Computed values

- VTaB4 [Immm]: PBE formation energy referenced to the P6/mmm phases of TaB2 and VB2 9.156 meV/atom, Poisson's ratio (Voigt–Reuss–Hill average) 0.195, longitudinal sound velocity v_l (polycrystalline) 8.167 km/s, transverse sound velocity v_t of the polycrystalline aggregate 5.025 km/s, elastic-constant Debye temperature T_D 804.9 K